Simulation summary

HISS gives Ga on Al's site near the interface of amorphous Al2O3 on amorphous InGaZn4O7 (0.0 Å into the amorphous InGaZn4O7 from interface 2, at a site bonded to 4 O) (remark: one site in one model; shallow levels aren't counted) a stable charge state across the a-InGaZn4O7 band gap of 0.00 e. HISS gives silicon substituting for hafnium near the interface of amorphous HfO2 on amorphous InGaZn4O7 (within a-HfO2, 1.2 Å beyond interface 1, first shell of 5 O) (remark: one site in one model; shallow levels aren't counted; includes a wider rearrangement of the stack) a stable charge state across the a-InGaZn4O7 band gap of 0.00 e.